First-principles data

formula, symmetry, system, theory, result
copper, Fm-3m, "random distribution of As on the Cu sublattice, 2.9 for every 100 atomic sites of the perfect crystal", DFT-PBEsol, typical distance from As to the nearest As 3.99 Å; typical distance from As to the nearest Cu 2.52 Å; typical distance from Cu to the nearest Cu 2.50 Å
molybdenum, Im-3m, "random distribution of As on the Mo sublattice, 3.0 for every 100 atomic sites of the perfect crystal", DFT-PBEsol, typical distance from As to the nearest As 5.27 Å; typical distance from As to the nearest Mo 2.70 Å; typical distance from Mo to the nearest Mo 2.69 Å